[PBE0] SrTaF7 (space group R3m): volume = 18 Å³/atom